Simulation summary

compound	symmetry	functional	net moment [μB per atom]
SrNbO2N	P4mm	r²SCAN	0.00